We ran transition-state theory on r2SCAN+rVV10 on MoO2Cl2 adsorbed on a full inhibitor layer of butanethiol (bound by BuSH + OH* → C4H9S* + H2O; 3.8 per nm²), less one molecule per cell, on hydroxylated monoclinic HfO2(-111), with 2.3 terminal OH and 2.3 bridging OH per nm² (1.31 nm² cell, gas at 10 Pa) (remark: not checked against measurements; with estimated vibrations) and found that its log10 θ_mol,eq (fractional, non-reactive) at 400 °C is -0.1.
We ran transition-state theory on r2SCAN+rVV10 on (cyclopentadienyl)trimethoxohafnium adsorbed on a full inhibitor layer of aniline (bound by aniline → C6H6N* + ½ H2; 2.7 per nm²) on bare W(110) surface (1.48 nm² cell, gas at 10 Pa) (remark: not checked against measurements; with estimated vibrations) and found that its log10 θ_mol,eq (fractional, non-reactive) at 250 °C is -6.5.